Calculated properties

At the HISS level, O-vacancy defect near the interface of an amorphous HfO<sub>2</sub> film on amorphous SiO<sub>2</sub> (at a depth of 0.8 Å in amorphous SiO<sub>2</sub> from interface 1) (remark: one site in one model; one charge is only metastable; the same calculation in HSE06 missed its lab check) shows an E<sub>t</sub> − E<sub>v</sub> (0/-1), a-HfO<sub>2</sub> of 7.40 eV.